First-principles data

Experiment gives MgTe (P63mc) a density of 3.85 g/cm³ (wurtzite) and a = 4.54, c = 7.39 Å (wurtzite, 298 K). At the PBEsol level, wurtzite MgTe (P63mc) shows a calculated density of 3.774 g/cm3, a mean NN distance of 2.788 Å, a cell parameter a of 4.562 Å, a cell parameter along the c axis of 7.414 Å and an average of the 4 shortest interatomic distances from the Mg site of 2.789 Å.